DFT results

Formula	Space group	System	Method	Remark	Separation of the nickel–aluminum neighbours most extended by the load when sheared to 0% strain [Å]	Separation of the nickel–aluminum neighbours most extended by the load when sheared to 1.4% strain [Å]	Separation of the nickel–aluminum neighbours most extended by the load when sheared to 3.5% strain [Å]	Separation of the nickel–aluminum neighbours most extended by the load when sheared to 7% strain [Å]	Separation of the nickel–aluminum neighbours most extended by the load when sheared to 10.5% strain [Å]	Separation of the nickel–aluminum neighbours most extended by the load when sheared to 14% strain [Å]
Ni2Al3	#164	D513, (10-11) plane sheared toward [-12-10], other stresses relaxed	r2SCAN meta-GGA	the indices depend on the axes' setting, which may be turned 180° about c from the usual one	2.517	2.532	2.556	2.600	2.648	2.703